First-principles data

| Compound | Symmetry | Method | Result |
|---|---|---|---|
| Ca4Pd3Bi8 | P-4m2, tetragonal | r2SCAN+rVV10 | reflectance (450 nm) 47 %; reflectance (550 nm) 69 %; reflectance (633 nm) 74 %; reflectance (650 nm) 75 % |
| AcHF4 | Cmcm, orthorhombic | DFT-r2SCAN | electrons per atom (filled shells, F 2p) 5.6; band centre from the valence band top (filled shells, F 2p) -1.04 eV |